First-principles data

Within DFT (PBEsol), PbSrNa<sub>2</sub>Br<sub>6</sub> (R3) is found to have a static dielectric constant of 8.5.